Calculated properties

At the LAK with a full core hole on r2SCAN geometries level, an O atom (neighbours Ga at 1.86 Å (which has 4 O), Ga at 1.88 Å (5 O), In at 2.22 Å (6 O)) in a-InGaZnO4 model prepared by cooling at 270 K/ps (non-defective cell, melt-quench realization 7, spectrum broadened by 1 eV, photon energies calibrated using the experimental ZnO peak) (remark: not checked against measurements; a learned potential made the glass) shows an absolute height of the 1st of 3 peaks in the oxygen K-edge absorption spectrum of 1.53 Mb, an O K-edge absorption cross section at the 2nd of 3 peaks of 0.63 Mb and a maximum cross-section of the 3rd of 3 peaks in the O K-edge absorption spectrum of 0.42 Mb.
At the r2SCAN with half a core hole level, an O atom (neighbours Zn at 2.02 Å (which has 4 O), Zn at 2.04 Å (4 O), In at 2.12 Å (5 O), Zn at 2.21 Å (5 O); 2.69 Å from the defect) at an O vacancy (charge +2; the missing O was bonded to 2 In and 1 Zn; nearest metals Zn at 2.1 Å, In at 2.2 Å, In at 2.3 Å, In at 3.3 Å and Zn at 3.5 Å) in amorphous In-Ga-Zn-O (In:Ga:Zn = 2:1:3) (1 eV broadening applied, energy calibrant: measured ZnO peak) (remark: not checked against measurements; a learned potential made the glass) shows an absolute height of the 1st of 2 peaks in the oxygen K-edge absorption spectrum of 1.16 Mb and an O K-edge absorption cross section at the 2nd of 2 peaks of 0.71 Mb.
At the r2SCAN with a full core hole level, an O atom (neighbours Ga at 1.86 Å (which has 4 O), Ga at 2.09 Å (4 O), In at 2.17 Å (6 O), In at 2.33 Å (6 O); 2.36 Å from the defect) at an O vacancy (charge 0; the missing O was bonded to 1 In and 2 Ga; nearest metals In at 1.5 Å, Ga at 1.6 Å, Ga at 2.4 Å, Zn at 2.7 Å and In at 3.4 Å) in amorphous In-Ga-Zn-O (In:Ga:Zn = 3:1:1) (1 eV broadening applied, energy calibrant: measured ZnO peak) (remark: not checked against measurements; a learned potential made the glass) shows an absolute height of the 1st of 2 peaks in the oxygen K-edge absorption spectrum of 1.18 Mb and an O K-edge absorption cross section at the 2nd of 2 peaks of 1.09 Mb.
According to LAK with a full core hole on r2SCAN geometries, an O atom (of a hydroxyl; neighbours Ga at 1.91 Å (which has 5 O), In at 2.32 Å (6 O); H at 0.973 Å; 0.97 Å from the defect) at interstitial H (charge +1; as a hydroxyl; nearest metals Ga at 2.4 Å, In at 2.7 Å, Ga at 2.8 Å, Ga at 3.0 Å and In at 3.2 Å) in amorphous indium gallium oxide with an atomic In:Ga ratio of 2:1 (1 eV broadening applied, energy calibrant: measured ZnO peak) (remark: not checked against measurements; a learned potential made the glass) has an absolute height of the 1st of 2 peaks in the oxygen K-edge absorption spectrum of 1.79 Mb and an O K-edge absorption cross section at the 2nd of 2 peaks of 0.80 Mb.
According to r2SCAN with half a core hole, an O atom (of a hydroxyl; neighbours Ga at 1.93 Å (which has 4 O), Zn at 2.07 Å (4 O), Zn at 2.31 Å (5 O); H at 0.969 Å; 0.97 Å from the defect) at interstitial H (charge +1; as a hydroxyl; nearest metals Ga at 2.5 Å, Zn at 2.6 Å, Zn at 2.9 Å, Zn at 2.9 Å and Zn at 3.0 Å) in amorphous gallium zinc oxide with an atomic Ga:Zn ratio of 1:5 (1 eV broadening applied, energy calibrant: measured ZnO peak) (remark: not checked against measurements; a learned potential made the glass) has an absolute height of the 1st of 2 peaks in the oxygen K-edge absorption spectrum of 1.32 Mb and an O K-edge absorption cross section at the 2nd of 2 peaks of 1.19 Mb.
At the r2SCAN with half a core hole level, an O atom (neighbours Ga at 1.83 Å (which has 4 O), Ga at 1.91 Å (5 O), Zn at 1.91 Å (4 O); 1.79 Å from the defect) at an O vacancy (charge +2; the missing O was bonded to 1 In, 1 Ga and 1 Zn; nearest metals Zn at 1.7 Å, Ga at 1.9 Å, In at 2.3 Å, Ga at 3.5 Å and Ga at 3.8 Å) in amorphous In-Ga-Zn oxide (In:Ga:Zn = 2:3:1) (1 eV broadening, energy scale calibrated to ZnO's measured peak) (remark: not checked against measurements; a learned potential made the glass) shows an absolute height of the 1st of 3 peaks in the oxygen K-edge absorption spectrum of 1.54 Mb, an O K-edge absorption cross section at the 2nd of 3 peaks of 0.93 Mb and a maximum cross-section of the 3rd of 3 peaks in the O K-edge absorption spectrum of 0.66 Mb.
At the r2SCAN with half a core hole level, the mean spectrum of 8 random O atoms in amorphous In-Ga-Zn-O (In:Ga:Zn = 1:1:2) (non-defective cell, melt-quench realization 5, spectrum broadened by 1 eV, photon energies calibrated using the experimental ZnO peak) (remark: not checked against measurements; a learned potential made the glass) shows an O K-edge XAS cross section at the maximum of the sole peak of 1.20 Mb.
At the LAK with a full core hole on r2SCAN geometries level, an O atom (neighbours Zn at 1.87 Å (which has 3 O), Zn at 1.99 Å (4 O), Zn at 2.00 Å (4 O), Zn at 2.03 Å (4 O); 2.8 Å from the defect) at an O vacancy (charge +2; the missing O was bonded to 1 In and 3 Zn; nearest metals Zn at 1.6 Å, Zn at 2.2 Å, Zn at 2.2 Å, In at 3.2 Å and In at 3.3 Å) in amorphous indium zinc oxide with an atomic In:Zn ratio of 1:2 (1 eV broadening applied, energy calibrant: measured ZnO peak) (remark: not checked against measurements; a learned potential made the glass; includes a lasting rearrangement of the glass) shows an absolute height of the 1st of 4 peaks in the oxygen K-edge absorption spectrum of 0.99 Mb, an O K-edge absorption cross section at the 2nd of 4 peaks of 0.91 Mb, a maximum cross-section of the 3rd of 4 peaks in the O K-edge absorption spectrum of 0.45 Mb and an O K-edge XAS peak cross-section (peak 4 of 4) of 0.43 Mb.
According to LAK with a full core hole on r2SCAN geometries, an O atom (neighbours Ga at 1.79 Å (which has 4 O), Zn at 1.99 Å (5 O), In at 2.17 Å (6 O); 3.92 Å from the defect) at an O vacancy (charge 0; the missing O was bonded to 2 In, 1 Ga and 1 Zn; nearest metals In at 1.7 Å, Ga at 1.8 Å, Zn at 2.2 Å, In at 2.4 Å and In at 3.4 Å) in amorphous In-Ga-Zn-O (In:Ga:Zn = 3:2:1) (1 eV broadening applied, energy calibrant: measured ZnO peak) (remark: not checked against measurements; a learned potential made the glass) has an absolute height of the 1st of 3 peaks in the oxygen K-edge absorption spectrum of 0.87 Mb, an O K-edge absorption cross section at the 2nd of 3 peaks of 0.80 Mb and a maximum cross-section of the 3rd of 3 peaks in the O K-edge absorption spectrum of 0.62 Mb.
According to r2SCAN with half a core hole, an O atom (neighbours Ga at 1.77 Å (which has 4 O), In at 2.13 Å (4 O), In at 2.14 Å (6 O); 2.95 Å from the defect) at an O vacancy (charge 0; the missing O was bonded to 3 Ga; nearest metals Ga at 1.5 Å, In at 2.2 Å, Ga at 2.8 Å, Ga at 2.9 Å and Ga at 3.4 Å) in amorphous indium gallium oxide with an atomic In:Ga ratio of 1:2 (1 eV broadening applied, energy calibrant: measured ZnO peak) (remark: not checked against measurements; a learned potential made the glass) has an absolute height of the 1st of 2 peaks in the oxygen K-edge absorption spectrum of 0.91 Mb and an O K-edge absorption cross section at the 2nd of 2 peaks of 1.03 Mb.
According to LAK with a full core hole on r2SCAN geometries, an O atom (neighbours Ga at 1.83 Å (which has 4 O), Ga at 1.88 Å (4 O), Ga at 2.14 Å (5 O)) in amorphous indium gallium oxide with an atomic In:Ga ratio of 1:5 (non-defective cell, melt-quench realization 2, spectrum broadened by 1 eV, photon energies calibrated using the experimental ZnO peak) (remark: not checked against measurements; a learned potential made the glass) has an absolute height of the 1st of 2 peaks in the oxygen K-edge absorption spectrum of 1.04 Mb and an O K-edge absorption cross section at the 2nd of 2 peaks of 0.82 Mb.
At the r2SCAN with half a core hole level, an O atom (neighbours Zn at 1.93 Å (which has 4 O), Zn at 1.93 Å (4 O), In at 2.02 Å (4 O)) in amorphous indium zinc oxide with an atomic In:Zn ratio of 1:3 (non-defective cell, melt-quench realization 6, spectrum broadened by 1 eV, photon energies calibrated using the experimental ZnO peak) (remark: not checked against measurements; a learned potential made the glass) shows an absolute height of the 1st of 2 peaks in the oxygen K-edge absorption spectrum of 1.19 Mb and an O K-edge absorption cross section at the 2nd of 2 peaks of 0.48 Mb.
According to LAK with a full core hole on r2SCAN geometries, an O atom (neighbours In at 2.01 Å (which has 6 O), In at 2.05 Å (6 O), In at 2.11 Å (6 O)) in amorphous In2O3 (non-defective cell, melt-quench realization 7, spectrum broadened by 1 eV, photon energies calibrated using the experimental ZnO peak) (remark: not checked against measurements; a learned potential made the glass) has an absolute height of the 1st of 2 peaks in the oxygen K-edge absorption spectrum of 0.88 Mb and an O K-edge absorption cross section at the 2nd of 2 peaks of 0.81 Mb.
According to r2SCAN with a full core hole, an O atom (of a hydroxyl; neighbours In at 2.14 Å (which has 5 O), In at 2.22 Å (6 O), In at 2.33 Å (5 O); H at 1.001 Å; 1.0 Å from the defect) at interstitial H (charge +1; as a hydroxyl; nearest metals In at 2.5 Å, In at 2.6 Å, In at 2.7 Å, In at 2.9 Å and In at 3.0 Å) in amorphous indium zinc oxide with an atomic In:Zn ratio of 5:1 (1 eV broadening applied, energy calibrant: measured ZnO peak) (remark: not checked against measurements; a learned potential made the glass) has an absolute height of the 1st of 2 peaks in the oxygen K-edge absorption spectrum of 0.91 Mb and an O K-edge absorption cross section at the 2nd of 2 peaks of 1.46 Mb.
At the r2SCAN with a full core hole level, an O atom (neighbours Zn at 1.96 Å (which has 4 O), Zn at 1.98 Å (4 O), Zn at 2.13 Å (4 O), In at 2.17 Å (5 O); 2.84 Å from the defect) at an O vacancy (charge 0; the missing O was bonded to 4 Zn; nearest metals Zn at 1.7 Å, Zn at 1.9 Å, Zn at 2.1 Å, Zn at 2.8 Å and Zn at 2.9 Å) in amorphous indium zinc oxide with an atomic In:Zn ratio of 1:5 (1 eV broadening applied, energy calibrant: measured ZnO peak) (remark: not checked against measurements; a learned potential made the glass; it may ionize in a larger cell) shows an absolute height of the 1st of 5 peaks in the oxygen K-edge absorption spectrum of 0.98 Mb, an O K-edge absorption cross section at the 2nd of 5 peaks of 0.92 Mb, a maximum cross-section of the 3rd of 5 peaks in the O K-edge absorption spectrum of 0.89 Mb, an O K-edge XAS peak cross-section (peak 4 of 5) of 0.44 Mb and an O K-edge XAS peak cross-section (peak 5 of 5) of 0.40 Mb.
At the r2SCAN with a full core hole level, an O atom (neighbours Ga at 1.81 Å (which has 4 O), Ga at 1.91 Å (3 O), Zn at 1.94 Å (4 O); 3.16 Å from the defect) at an O vacancy (charge 0; the missing O was bonded to 3 Ga; nearest metals Ga at 1.6 Å, Ga at 1.6 Å, Ga at 2.9 Å, Zn at 3.7 Å and Ga at 3.7 Å) in amorphous gallium zinc oxide with an atomic Ga:Zn ratio of 5:1 (1 eV broadening applied, energy calibrant: measured ZnO peak) (remark: not checked against measurements; a learned potential made the glass) shows an absolute height of the 1st of 3 peaks in the oxygen K-edge absorption spectrum of 0.96 Mb, an O K-edge absorption cross section at the 2nd of 3 peaks of 1.08 Mb and a maximum cross-section of the 3rd of 3 peaks in the O K-edge absorption spectrum of 0.36 Mb.
At the r2SCAN with a full core hole level, an O atom (neighbours In at 2.09 Å (which has 4 O), In at 2.14 Å (5 O), In at 2.19 Å (5 O), In at 2.29 Å (6 O); 2.28 Å from the defect) at an O vacancy (charge +2; the missing O was bonded to 4 In; nearest metals In at 2.2 Å, In at 2.4 Å, In at 2.5 Å, In at 2.7 Å and In at 3.6 Å) in amorphous In-Ga-Zn-O (In:Ga:Zn = 4:1:1) (1 eV broadening applied, energy calibrant: measured ZnO peak) (remark: not checked against measurements; a learned potential made the glass) shows an absolute height of the 1st of 2 peaks in the oxygen K-edge absorption spectrum of 1.25 Mb and an O K-edge absorption cross section at the 2nd of 2 peaks of 0.61 Mb.
According to r2SCAN with a full core hole, an O atom (neighbours Zn at 2.06 Å (which has 4 O), Zn at 2.17 Å (5 O), In at 2.22 Å (6 O), In at 2.29 Å (6 O), In at 2.29 Å (6 O)) in amorphous indium zinc oxide with an atomic In:Zn ratio of 1:1 (non-defective cell, melt-quench realization 6, spectrum broadened by 1 eV, photon energies calibrated using the experimental ZnO peak) (remark: not checked against measurements; a learned potential made the glass) has an absolute height of the 1st of 3 peaks in the oxygen K-edge absorption spectrum of 1.07 Mb, an O K-edge absorption cross section at the 2nd of 3 peaks of 0.86 Mb and a maximum cross-section of the 3rd of 3 peaks in the O K-edge absorption spectrum of 0.90 Mb.
According to r2SCAN with half a core hole, an O atom (neighbours Ga at 1.81 Å (which has 4 O), Ga at 1.93 Å (5 O), Zn at 1.94 Å (4 O)) in amorphous Ga-Zn oxide (Ga:Zn = 1:1) (defect-free, quenched sample 2, 1 eV broadening, energy scale calibrated to ZnO's measured peak) (remark: not checked against measurements; a learned potential made the glass) has an absolute height of the 1st of 3 peaks in the oxygen K-edge absorption spectrum of 0.99 Mb, an O K-edge absorption cross section at the 2nd of 3 peaks of 0.98 Mb and a maximum cross-section of the 3rd of 3 peaks in the O K-edge absorption spectrum of 0.91 Mb.
At the r2SCAN with a full core hole level, the mean spectrum of 8 random O atoms in amorphous Ga2O3 (non-defective cell, melt-quench realization 7, spectrum broadened by 1 eV, photon energies calibrated using the experimental ZnO peak) (remark: not checked against measurements; a learned potential made the glass) shows an absolute height of the 1st of 2 peaks in the oxygen K-edge absorption spectrum of 1.09 Mb and an O K-edge absorption cross section at the 2nd of 2 peaks of 0.81 Mb.
According to r2SCAN with a full core hole, an O atom (neighbours Ga at 1.86 Å (which has 4 O), Ga at 1.95 Å (5 O), Ga at 1.97 Å (4 O)) in amorphous In-Ga-Zn-O (In:Ga:Zn = 2:1:1) (non-defective cell, melt-quench realization 7, spectrum broadened by 1 eV, photon energies calibrated using the experimental ZnO peak) (remark: not checked against measurements; a learned potential made the glass) has an O K-edge XAS cross section at the maximum of the sole peak of 1.31 Mb.
At the r2SCAN with half a core hole level, an O atom (of a hydroxyl; neighbours Zn at 1.91 Å (which has 4 O), In at 2.18 Å (6 O); H at 0.973 Å; 0.97 Å from the defect) at interstitial H (charge +1; as a hydroxyl; nearest metals Zn at 2.4 Å, Ga at 2.6 Å, In at 2.7 Å, Ga at 2.9 Å and Ga at 3.3 Å) in amorphous In-Ga-Zn oxide (In:Ga:Zn = 1:4:1) (1 eV broadening, energy scale calibrated to ZnO's measured peak) (remark: not checked against measurements; a learned potential made the glass) shows an absolute height of the 1st of 3 peaks in the oxygen K-edge absorption spectrum of 0.90 Mb, an O K-edge absorption cross section at the 2nd of 3 peaks of 1.33 Mb and a maximum cross-section of the 3rd of 3 peaks in the O K-edge absorption spectrum of 0.48 Mb.
At the r2SCAN with a full core hole level, an O atom (of a hydroxyl; neighbours Zn at 1.99 Å (which has 4 O), In at 2.15 Å (6 O); H at 0.986 Å; 0.99 Å from the defect) at interstitial H (charge +1; as a hydroxyl; nearest metals Zn at 2.3 Å, Zn at 2.5 Å, In at 2.7 Å, Ga at 2.9 Å and Ga at 3.0 Å) in amorphous In-Ga-Zn-O (In:Ga:Zn = 2:2:1) (1 eV broadening applied, energy calibrant: measured ZnO peak) (remark: not checked against measurements; a learned potential made the glass; includes a lasting rearrangement of the glass) shows an absolute height of the 1st of 2 peaks in the oxygen K-edge absorption spectrum of 1.01 Mb and an O K-edge absorption cross section at the 2nd of 2 peaks of 1.45 Mb.
According to LAK with a full core hole on r2SCAN geometries, an O atom (neighbours Ga at 1.89 Å (which has 5 O), Zn at 2.04 Å (4 O), In at 2.19 Å (6 O), In at 2.32 Å (7 O)) in amorphous In-Ga-Zn oxide (In:Ga:Zn = 1:2:1) (defect-free, quenched sample 7, 1 eV broadening, energy scale calibrated to ZnO's measured peak) (remark: not checked against measurements; a learned potential made the glass) has an absolute height of the 1st of 4 peaks in the oxygen K-edge absorption spectrum of 1.09 Mb, an O K-edge absorption cross section at the 2nd of 4 peaks of 0.78 Mb, a maximum cross-section of the 3rd of 4 peaks in the O K-edge absorption spectrum of 0.47 Mb and an O K-edge XAS peak cross-section (peak 4 of 4) of 0.39 Mb.